Computed values

one Hf atom on suspended single-layer 1H-MoSe2 with one O substituting for Se on the upper side / RPBE on r2SCAN+rVV10 geometries (remark: the same calculation in r2SCAN+rVV10 missed its lab check; the highest hop lies on one face, not in the crossing) / penetration transition-state energy vs. free atom: -1.80 eV / energy difference between the penetration transition state and an adatom on the pristine sheet, positive if the transition state is higher: -0.33 eV
Cl-decorated V_N near the interface between SiO2 and GaN(1-100), at a depth of 0.5 Å in the GaN from interface 1 / HSE06 (remark: one site in one model; the defect moves or rebonds away from this site; includes a wider rearrangement of the stack; not checked against measurements) / binding energy (BE) relative to gas-phase atomic Cl (EF − E_VBM = 0 in GaN, positive means bound): 1.21 eV / Cl binding energy Eb (free-atom reference, positive if bound, EF at GaN midgap): 2.82 eV
ordered Hf0.5Zr0.5O2 (#7), La-for-Hf substitution complexed with a Mg-for-Hf substitution, polar orthorhombic phase, Hf and Zr in alternate (001) planes, charge -1, atom: O with 1 O at 1.51 Å, 1 Mg at 2.00 Å, 1 Zr at 2.23 Å and 1 La at 2.94 Å, 2.0 Å from the defect / r2SCAN / ground-state Bader charge of O: -0.76 e / O Bader charge variation ΔQ with respect to the perfect lattice: 0.56 e
amorphous In-Ga-Zn-O (In:Ga:Zn = 1:3:6), O atom (bonded to 2 Ga and 1 Zn; 3.31 Å from the defect) at an O vacancy (charge 0; the missing O was bonded to 1 Ga and 3 Zn; nearest metals Zn at 1.5 Å, Ga at 2.2 Å, Zn at 2.4 Å, Zn at 2.6 Å and Ga at 3.1 Å) / r2SCAN (remark: not checked against measurements; a learned potential made the glass; it may ionize in a larger cell; with the core hole its sign may differ) / initial-state O 1s core-level binding energy shift relative to the O average in the defect-free film: -0.19 eV / initial-state O 1s core-level shift (CLS) from the same atom's binding energy in the pristine structure: -0.10 eV
TS for gas-phase activation of CH4 by Co(CH2CHCH2)(CO)2 via oxidative addition to form CoH(CH2CHCH2)(CH3)(CO)2, reaction path with spin multiplicity 1 / ωB97X-D3(BJ) / breaking C–H bond length: 1.68 Å / order of the breaking carbon-hydrogen bond from Mayer analysis: 0.28 / r(Co–C) for the bond being formed: 2.05 Å / Mayer bond order of the developing cobalt–carbon bond: 0.75 / r(Co–H) for the bond being formed: 1.45 Å / Mayer bond order of the developing cobalt–hydrogen bond: 0.62
AlNi (#221), vacancy-assisted In migration, starting from In_Ni + V_Ni, lowest-energy pair with In moved to the Al site / PBEsol on r2SCAN geometries (remark: the same calculation in r2SCAN missed its lab check; an upper bound) / activation energy of diffusion at a fixed vacancy concentration: 2.27 eV
ligand redistribution TiHBr3(g) + AlH3(g) → TiH2Br2(g) + AlH2Br(g) / ωB97M-V//ωB97X-D3(BJ) (remark: not checked against measurements) / 298 K reaction enthalpy: 26.7 kJ/mol / reaction Gibbs energy ΔrG at 100 °C and 1 bar: 17.7 kJ/mol / reaction Gibbs energy ΔrG at 200 °C and 1 bar: 14.7 kJ/mol / reaction Gibbs energy ΔrG at 300 °C and 1 bar: 11.5 kJ/mol / reaction Gibbs energy ΔrG at 400 °C and 1 bar: 8.2 kJ/mol
clean MgO(100), band of the umbrella of CH3 bonded to N (mixed with the antisymmetric deformation of CH3 bonded to Si; 2 modes per cell) at the reacting site after the step SiMe3(NMe2) → SiMe3* + NMe2*, lateral cell size 1.4 nm² / HSE06-D3(BJ) (remark: not checked against measurements; the product may have lower forms) / out-of-plane IR intensity per cell: 5.1 km/mol